First-principles data

We ran r2SCAN meta-GGA on SrCaCo4GaB3 (space group C2, #5) and found that its energy of formation is -0.17 eV per atom.
We ran r2SCAN meta-GGA on ScTi2Ru3 (space group P4/mmm, #123) and found that its density of states within about 0.2 eV of the Fermi level is 0.338 states/eV per atom.
We ran r2SCAN+rVV10 on the (010) surface of alpha-RuP4 (space group P21/c) (7.0 Å film) (remark: doubtful: it includes the strain energy of another functional's geometry) and found that its surface energy is 2.17 J/m².
When Sr2IrGa2 (space group C2/m, #12) is calculated with r2SCAN meta-GGA, the lowest optical phonon at the zone centre (negative if imaginary) is 49.11 cm⁻¹.
We ran SevenNet-l3i5 (machine-learned potential) on Pb2SnS2Se (space group P-3m1, #164) and found that its energy of formation is -0.50 eV per atom.
When LaZn2GaGe (space group Imm2, #44) is calculated with DFT (PBEsol), the volume is 19.1 Å³ per atom.
We ran r2SCAN meta-GGA on Bi_Ni in HfNi2Si2 (space group I4/mmm, #139) (1 in every 10 substituted) and found that its density of states within about 0.4 eV of the Fermi level is 0.391 states/eV per atom.
When ZnMoO4(1 1 0) surface (space group P2/c, #13) (7.2-Å-thick slab) is calculated with DFT (PBEsol), the electron affinity is 5.53 eV.
When Os_Fe (10-fold site) in Fe6B2Si (space group Immm, #71) (1 in every 24 substituted) is calculated with r2SCAN meta-GGA, the lattice constant a is 6.723 Å, the lattice constant b is 6.892 Å, the lattice constant c is 7.839 Å, the mean distance from the doped site to its 10 nearest neighbours is 2.488 Å and the change in volume per atom is 1.066 %.
We ran r2SCAN+rVV10 on a neutral Al-on-Mn antisite (site 2 of 2) in Mn4CuAl5 (space group P4/mmm) (40-atom cell, from the pure elements) (remark: doubtful: it includes the strain energy of another functional's geometry) and found that its defect formation energy is 0.61 eV.
We ran HSE06 hybrid DFT on Ru substituting for Zn in Cu2ZnSnS4 (space group I-42m) (1 in 5) (remark: doubtful: it includes the strain energy of another functional's geometry) and found that its substitution energy is 3.40 eV.
We ran mBEEF on MgNi2Al(1 1 0) surface (space group P4/mmm, #123) (8.1-Å-thick slab) (remark: doubtful: it includes the strain energy of another functional's geometry) and found that its surface energy is 1.60 J/m².